Q: What does DFT (PBEsol) give for Ir2TiCuAl2 (P4mm, #99)?
A: The volume is 13.9 Å³/atom.